Calculated properties

- zirconium nitride (Fm-3m), under uniaxial strain perpendicular to (111), in-plane lattice parameters fixed: PBEsol true tensile stress (at 1.2% tensile strain) 5.10 GPa, true tensile stress (at 3% tensile strain) 12.3 GPa, true tensile stress (at 6% tensile strain) 23.2 GPa, true tensile stress (at 9% tensile strain) 33.0 GPa, true tensile stress (at 12% tensile strain) 41.6 GPa, true tensile stress (at 15% tensile strain) 49.2 GPa
- tungsten carbide (P-6m2), structure type WC, [0001] tensile test with a constant 2 GPa equal triaxial tensile prestress, otherwise relaxed, stress and strain zeroed after prestressing: RPBE (remark: past the first instability in r2SCAN) true tensile stress (at 27.5% tensile strain) 99.0 GPa, true tensile stress (at 30% tensile strain) 98.6 GPa, true tensile stress (at 32.5% tensile strain) 97.1 GPa, true tensile stress (at 35% tensile strain) 94.4 GPa
- ruthenium monosilicide (Pm-3m), under uniaxial strain perpendicular to (111), in-plane lattice parameters fixed: PBEsol (remark: past the first instability in r2SCAN) true tensile stress (at 45% tensile strain) 35.9 GPa, true tensile stress (at 48% tensile strain) 35.9 GPa, true tensile stress (at 51% tensile strain) 35.9 GPa, true tensile stress (at 54% tensile strain) 35.8 GPa, true tensile stress (at 57% tensile strain) 35.7 GPa, true tensile stress (at 60% tensile strain) 35.6 GPa
- aluminum arsenide (F-43m), under uniaxial tension along [210], all other stress components relaxed: PBEsol true tensile stress (at 1% tensile strain) 0.90 GPa, true tensile stress (at 2.5% tensile strain) 2.26 GPa, true tensile stress (at 5% tensile strain) 4.48 GPa, true tensile stress (at 7.5% tensile strain) 6.60 GPa, true tensile stress (at 10% tensile strain) 8.56 GPa, true tensile stress (at 12.5% tensile strain) 10.3 GPa
- aluminum phosphide (F-43m), under uniaxial tension along [111], all other stress components relaxed: RPBE true tensile stress (at 15% tensile strain) 15.2 GPa, true tensile stress (at 16.4% tensile strain) 15.4 GPa, true tensile stress (at 17.5% tensile strain) 15.3 GPa, true tensile stress (at 18.8% tensile strain) 14.9 GPa, true tensile stress (at 20% tensile strain) 14.4 GPa
- indium phosphide (F-43m), ordered alloy with silicon at a site fraction x = 1/8 on the indium sublattice, neutral In7SiP8 supercell, space group F-43m, uniaxial tension along [111], all other stress components relaxed: r²SCAN true tensile stress (at 15% tensile strain) 11.1 GPa, true tensile stress (at 15.6% tensile strain) 11.2 GPa, true tensile stress (at 16.2% tensile strain) 11.3 GPa, true tensile stress (at 17.5% tensile strain) 11.5 GPa, true tensile stress (at 20% tensile strain) 11.4 GPa, true tensile stress (at 22.5% tensile strain) 9.91 GPa
- molybdenum (Im-3m), ordered alloy with ruthenium at a site fraction x = 1/16 on the molybdenum sublattice, neutral Mo15Ru supercell, space group Pm-3m, uniaxial tension along [100], transverse stresses relaxed: r²SCAN true tensile stress (at 1% tensile strain) 3.77 GPa, true tensile stress (at 2.5% tensile strain) 9.07 GPa, true tensile stress (at 5% tensile strain) 16.7 GPa, true tensile stress (at 7.5% tensile strain) 22.6 GPa, true tensile stress (at 10% tensile strain) 26.6 GPa, true tensile stress (at 11.2% tensile strain) 27.6 GPa
- titanium nitride (Fm-3m), ordered alloy with phosphorus at a site fraction x = 1/8 on the nitrogen sublattice, neutral Ti8N7P cell of symmetry Fm-3m, in tension along [100], other stresses relaxed: r²SCAN true tensile stress (at 1% tensile strain) 4.74 GPa, true tensile stress (at 2.5% tensile strain) 10.9 GPa, true tensile stress (at 5% tensile strain) 18.9 GPa, true tensile stress (at 7.5% tensile strain) 24.7 GPa, true tensile stress (at 10% tensile strain) 28.6 GPa, true tensile stress (at 12.5% tensile strain) 30.1 GPa